Calculated properties

compound, space group, system, functional, remark, WF [eV]
HfPd2Cu, I4/mmm, "(100) surface, 7.9 Å film", r²SCAN+SOC, -, 4.29
(11-20) NiPd2Sc4Zn surface, "R-3m, #166", film 11.5 angstroms in thickness, optPBE-vdW, -, 3.70
Ca2Ni3CuSi2, P3m1, "(11-20) surface, 6.0 Å film", r2SCAN meta-GGA, -, 3.80
CrRh2, P63/mmc, "(10-10) surface, 9.2 Å film", DFT (PBEsol), doubtful, 4.67